Simulation summary

Formula  System  Theory  Remark  ²⁷Al nuclear quadrupole coupling constant (NQCC) [MHz]  Voronoi spin population of the atom [electrons]
w-AlN  Fe(Al) center, charge 0, spin 5/2, about C3v symmetry, nucleus: Al with 4 N at 1.88 to 1.90 Å, 3.12 Å from the atom with the most spin, mean of 9 alike  r2SCAN on HSE06 geometries  -  1.74  0.011
θ-Al2O3  F(O)–Ga(Al) pair, charge 0, spin 1/2, on the Al site with 4 O at a mean 1.77 Å and the O site with 3 Al at a mean 1.83 Å, about Cs symmetry, nucleus: Al with 6 O at 1.82 to 2.02 Å, 3.25 Å from the atom with the most spin, mean of 2 alike  r2SCAN on HSE06 geometries  this charge is never the stable one  -4.79  0.005